DFT results

the HfSiO₄/Si(001) interface with P substituting the Si of a dangling bond backed by two Si and one O (0.7 Å inside the Si from interface 1, where its top (001) surface meets HfSiO₄) was studied in TASK (remark: one site in one model; a metastable level in HSE06; the same calculation in HSE06 missed its lab check), where its transition level above valence band of Si (-1/-2) equals 0.88 eV. Within HISS, interstitial hydrogen near the SiO₂/Si(001) heterointerface (d = 0.6 Å from interface 1 into a-SiO₂, bonding: 2 Si (q = +1), 1 Si (q = -1)) (remark: one site in one model; a metastable level in HSE06; its rebonding leaves an atom further out short of a bond; the same calculation in HSE06 missed its lab check) is found to have a transition level above valence band of Si (0/-1) of 1.10 eV.